r²SCAN gives Ga2CuGe2P5 [C2] (temperature: 300) a 4-phonon to total scattering rate ratio for heat-carrying modes (phonon BTE, r2SCAN, 300 K) of 9 % and a mean free path above which phonons carry half of the heat at room temperature (Boltzmann transport, r²SCAN) of 379.5 nm.